Simulation summary

La$_2$ZnSnO$_6$ [P2$_1$/c]; hybrid DFT (HSE06); volume per atom: 13.1 Å3/atom